Calculated properties

formula & space group & method & CIELAB lightness L* & redness (a*) & b* & C* \\
\hline
orthorhombic BaZnSn2 & Cmcm, No. 63 & DFT (r2SCAN) & 75 & 1 & 0.00 & 1 \\
rhombohedral Sc2GaN & R-3m, No. 166 & DFT (r2SCAN) & 74 & -5 & 6 & 8 \\
hexagonal Ti4AsPN2 & P-6m2, No. 187 & DFT (r2SCAN) & 79 & 0.00 & 1 & 1 \\
monoclinic Pd5Ge & C2/m, No. 12 & DFT (r2SCAN) & 80 & 1 & 4 & 5 \\